Computed values

AlB3N4 (P-6m2, #187) / PBE+D3(BJ) / electron effective mass m* 0.87 mₑ
lithium chloride (P6_3mc, #186), +3% shear strain between [0001] and [11-20] / DFT (LDA) / lowest zone-centre optic mode frequency (negative when imaginary) 77.89 cm⁻¹
ordered ZnS0.5Se0.5 (P3m1, #156), +2% uniaxial strain along [11-20] / DFT-r2SCAN / calculated lowest direct bandgap 1.862 eV
Li2SrGa2 (I4/mmm, #139) / RPBE / formation energy from the elements -0.3 eV atom⁻¹
Sn2PbSi (R3m), on the lattice of Sn2GeSi / DFT-PBEsol / mean NN distance 2.558 angstrom / average distance from the Pb site to its 4 nearest neighbors 2.626 angstrom
PtNi4Zn5 (C2/m, #12), +3% uniaxial strain along [100] / DFT-PBEsol / volume 12 Å³ per atom
alpha-magnesium, -2% biaxial strain in the (0001) plane / RPBE / DOS within ~0.2 eV of EF 0.401 states/eV per atom / mean magnitude of the group velocity on the Fermi surface 9.622 10⁵ m/s
Ga2Al3BN6 (P3m1, #156) / DFT-r2SCAN / volume 10 Å³ per atom
CoFe (P2_1/m, #11) / DFT (LDA) / DOS within ~0.2 eV of EF 1.097 states/eV per atom / mean magnitude of the group velocity on the Fermi surface 2.730 10⁵ m/s / spin polarization ratio near the Fermi energy -58.78 % / highest spin moment of any atom 2.468 Bohr magnetons; vs experimental value: Fe0.5Co0.5 (alloy): ordered moment 2.9 μB (for Fe, neutron diffraction)
Co5Pd3Si2Ge2 (Pmm2) / PET-OMat-S (machine-learned potential) / formation energy from the elements -0.3 eV atom⁻¹
PtNi2 (I4/mmm) / DFT-PBE / volume 13 Å³ per atom
cubic lithium bismuthide, -0.75% uniaxial strain along [111] / PBE+D3(BJ) / mh* (harmonic average over directions) 0.187 mₑ / total energy per atom referenced to zero strain 0.341 meV/atom / uniaxial normal stress (compression negative) -0.807 GPa